DFT results

With RPBE, we obtain for Sr₂Ca₃C₃P₂(010) in Pnma, #62 a NH adsorption energy (RPBE) of 0.40 eV.